Computed values

tetragonal Ca15 K1 Sb8 (P4mm)
functional: r2SCAN+rVV10
max. atomic moment: 0.09 μB
magnetic polarization J: 0.02 T
magnitude of the spin polarisation of the Fermi-level density of states: 97 %
energy of the lowest non-ferromagnetic order relative to the ferromagnetic state: 32 meV per magnetic atom

rhombohedral Au2 Co18 Cu8 Ir1 Ni14 (R-3m)
functional: r2SCAN
remark: the magnetic order is undecided
max. atomic moment: 2.00 μB
magnetic polarization J: 1.02 T
magnitude of the spin polarisation of the Fermi-level density of states: 55 %
energy of the lowest non-ferromagnetic order relative to the ferromagnetic state: 0.0 meV per magnetic atom